Computed values

PBEsol0 run on monoclinic Ta2NbVO10 (space group Pm, monoclinic), nitrogen on the oxygen site (N_O) (site 2 of 10), 10% N finished: net magnetic moment of the simulation cell (spin only) = 1 Bohr magnetons, largest local spin magnetic moment μ_spin = 0.545 Bohr magnetons
rev-vdW-DF2 run on Mo2SSe3 (space group Imm2), neutral Mo vacancy (next to 4 S and 2 Se), 24-atom cell (remark: doubtful: the moment doesn't fit the electron count, so bands are partly filled on this k-mesh) finished: net magnetic moment of the simulation cell (spin only) = 1.641 Bohr magnetons, largest local spin magnetic moment μ_spin = 0.292 Bohr magnetons
GGA-PBEsol run on Mg5S4Se (space group I-4m2), P substituting for S (site 2 of 2), 25% P (remark: doubtful) finished: net magnetic moment of the simulation cell (spin only) = 0.333 Bohr magnetons, largest local spin magnetic moment μ_spin = 0.132 Bohr magnetons
RPBE run on trigonal AlGaB2P4 (space group P3m1, trigonal), neutral boron on the phosphorus site (BP) (site 2 of 4), 32-atom cell finished: net magnetic moment of the simulation cell (spin only) = 0.000 Bohr magnetons, largest local spin magnetic moment μ_spin = 0.000 Bohr magnetons
GGA-PBEsol run on hexagonal Ti3Co3Ge2Si (space group P-62m, hexagonal), arsenic on the germanium site (AsGe), 25% As (remark: doubtful) finished: net magnetic moment of the simulation cell (spin only) = 0.165 Bohr magnetons, largest local spin magnetic moment μ_spin = 0.259 Bohr magnetons
r²SCAN run on CuAu-I ordered InGaAs2 (space group P-4m2), neutral In vacancy, 32-atom cell (remark: doubtful: the moment doesn't fit the electron count, so bands are partly filled on this k-mesh) finished: net magnetic moment of the simulation cell (spin only) = 1.89 Bohr magnetons, largest local spin magnetic moment μ_spin = 0.149 Bohr magnetons
GGA-PBE run on hexagonal KBa3Ru2O9 (space group P63/mmc, hexagonal), neutral oxygen self-interstitial (O_i), 30-atom cell finished: net magnetic moment of the simulation cell (spin only) = 8 Bohr magnetons, largest local spin magnetic moment μ_spin = 1.203 Bohr magnetons
r2SCAN+rVV10 run on trigonal WMoSe2Te2 (space group P3m1, trigonal), antimony on the tungsten site (SbW) (next to 6 Se), 16.7% Sb (remark: doubtful) finished: net magnetic moment of the simulation cell (spin only) = 0.176 Bohr magnetons, largest local spin magnetic moment μ_spin = 0.056 Bohr magnetons
SCAN run on Sb3AsSe3 (space group R3m), S substituting for As, 1 in 4 finished: net magnetic moment of the simulation cell (spin only) = 1 Bohr magnetons, largest local spin magnetic moment μ_spin = 0.154 Bohr magnetons
GGA-PBEsol run on tetragonal Li2MnF6 (lithium hexafluoromanganate(IV)) (space group P42/mnm, tetragonal), neutral fluorine vacancy (VF) (site 2 of 2), 36-atom cell finished: net magnetic moment of the simulation cell (spin only) = 13 Bohr magnetons
rev-vdW-DF2 run on trigonal Mg3H4O5 (space group P-3m1, trigonal), lithium on the magnesium site (LiMg) (site 1 of 2), 1 in 12 (remark: doubtful: the cell isn't fully relaxed) finished: net magnetic moment of the simulation cell (spin only) = 0.829 Bohr magnetons, largest local spin magnetic moment μ_spin = 0.191 Bohr magnetons
GGA-PBE run on rhombohedral MgZnO2 (space group R3m, rhombohedral), neutral zinc vacancy (VZn), 28-atom cell finished: net magnetic moment of the simulation cell (spin only) = 2 Bohr magnetons, largest local spin magnetic moment μ_spin = 0.264 Bohr magnetons
r2SCAN+rVV10 run on MoWSe4 (space group P-3m1), neutral Se-on-Mo antisite, 36-atom cell (remark: doubtful) finished: net magnetic moment of the simulation cell (spin only) = 0.400 Bohr magnetons, largest local spin magnetic moment μ_spin = 0.186 Bohr magnetons
LDA run on anti-CdCl2-type cesium oxide (space group R-3m, rhombohedral), fluorine on the oxygen site (FO), under +2% of biaxial strain in the (0001) plane, 25% F (remark: doubtful: it relaxed to a cell whose proportions differ from the given one's by over 8%) finished: net magnetic moment of the simulation cell (spin only) = 0.102 Bohr magnetons, largest local spin magnetic moment μ_spin = 0.001 Bohr magnetons
GGA-PBEsol run on tetragonal MgTaNbO6 (space group P-421m, tetragonal), tungsten on the niobium site (WNb), 1 in 4 finished: net magnetic moment of the simulation cell (spin only) = 0.956 Bohr magnetons
r²SCAN run on cubic TiCo4Al (space group F-43m, cubic), lead on the aluminum site (PbAl), 1 in 4 (remark: doubtful) finished: net magnetic moment of the simulation cell (spin only) = 19.79 Bohr magnetons